Calculated properties

compound; symmetry; case; experiment; functional; result
Hf2ZrTiS2Se6; Cm; +1.5% biaxial strain in the (100) plane, other dimensions held; -; rev-vdW-DF2; "density of states within about 0.4 eV of the Fermi level 0.179 states/eV per atom; energy relative to the unstrained cell 3.988 meV/atom; mean in-plane stress, positive in tension 1.931 GPa"
GaAlCs2S4; C2, #5; biaxially strained by +1.2% in the (001) plane; -; r²SCAN; "longest distance from Al to its first shell of neighbours 2.260 Å; strain normal to the (001) plane -0.432 %"
TaGeC2; P3m1, #156; P3m1 ordering, 38% unlike pairs; -; LDA; volume 13 Å³ per atom
CdFe2O4 (cadmium iron oxide); I41/amd, #141; -; CdFe2O4 (Fd-3m): band gap 2.3 eV; r²SCAN; calculated band gap 0.8 eV
SnMgO2; P4mm, #99; lattice fixed to that of CdSnO2; -; PBE0@PBE; calculated band gap 3.0 eV
ZrMgCSe; P3m1, #156; -; -; r²SCAN+SOC; formation energy -0.4 eV per atom
NbTaLi2O6; R-3, #148; -; -; PBEsol; hole mass (harmonic mean over directions) 1.716 m_e
Bi2Mg2Ba; P-3m1, #164; uniaxial ε_[0001] = +2.4%, ε⊥ = 0; -; HSE06@PBE; calculated smallest direct gap 1.188 eV